First-principles data

Y5In2As (I4/mcm)
functional: DFT-r2SCAN
average volume of yttrium atoms by Bader partitioning: 20.0 Å³
average volume of indium atoms by Bader partitioning: 38.3 Å³
average volume of arsenic atoms by Bader partitioning: 38.7 Å³

Nowotny phase Nb5Si3N
functional: DFT-r2SCAN
V/N: 14.5 Å³/atom

SrSc4Ni5 (P4/mmm)
functional: DFT-r2SCAN
remark: metallic, and in good metals electrons carry most of the heat
B/G ratio: 2.33
v_l: 5.13 km s⁻¹
sound velocity v_T (shear mode): 2.68 km s⁻¹
average sound velocity: 3.00 km s⁻¹
Debye temperature θ_D: 348 K
minimum phonon thermal conductivity: 0.89 W/(m·K)

defect stannite CdIn2Te4
functional: r2SCAN+rVV10 shifted to the HSE06 gap
ordinary index n_o at 589 nm (E ⊥ c): 3.36
n_c(589 nm): 3.44

LaNi2RuB (P4/mmm)
functional: DFT-r2SCAN
DOS at the Fermi level: 0.26 per eV per atom

YRhAl5 (P4/mmm)
functional: DFT-r2SCAN
imaginary dielectric function ε_2 (interband only) at 0.5 eV: 29
imaginary dielectric function ε_2 (interband only) at 0.75 eV: 24
imaginary dielectric function ε_2 (interband only) at 1 eV: 16
imaginary dielectric function ε_2 (interband only) at 1.25 eV: 17
imaginary dielectric function ε_2 (interband only) at 1.5 eV: 20
imaginary dielectric function ε_2 (interband only) at 2 eV: 22

CoZr2S4 (Cm)
functional: DFT-r2SCAN
computed minimum direct band gap: 0.37 eV

ordered W0.75Mo0.25 (P4/mmm)
functional: DFT-r2SCAN
bulk modulus: 309 GPa

Li4P2O7 (P-1)
functional: r2SCAN+SOC
SOC-induced valence-band spin splitting: 0.00 meV
valence-band spin-splitting coefficient α: 0.00 eV Å
spin splitting of the conduction band: 0.00 meV
CB spin-splitting coefficient α: 0.00 eV Å

L12 Pt3Cd
functional: DFT-r2SCAN
average volume of platinum atoms by Bader partitioning: 17.1 Å³
average volume of cadmium atoms by Bader partitioning: 12.9 Å³

La2WO4(TeO3)2 (C2/c)
functional: DFT-r2SCAN
dE_g/dP: -23.9 meV/GPa
computed band gap volume deformation potential: 1.93 eV
computed volume deformation potential of the minimum direct band gap: 1.80 eV
hydrostatic bulk modulus: 80.8 GPa

CaCo2PtSi2 (Imma)
functional: DFT-r2SCAN
unscreened plasma frequency: 2.65 eV
v_F,rms: 4.89 ×10⁵ m/s
ρλ: 35.9 ×10⁻¹⁶ Ω m²
min. plasma freq.: 2.08 eV
Drude plasma energy (maximum over directions): 3.32 eV
resistivity–mean free path product along the best axis: 24.8 ×10⁻¹⁶ Ω m²